Simulation summary

We ran r2SCAN+rVV10 on the reaction O-H* + ZnEt2 → O-ZnEt* + C2H6 (first ligand exchange) on α-cristobalite SiO2(101) with 2.4 –OSiMe3 and 2.4 OH per square nanometre (1.63 nm² surface cell) (remark: charges from the smooth valence density) and found that its Bader charge of the reacting O atom at the transition state is -1.48 e, its Bader charge of the reacting H atom at the transition state is 0.45 e, its Bader charge of the reacting Zn atom at the transition state is 0.92 e and its Bader charge of the reacting C atom at the transition state is -0.38 e.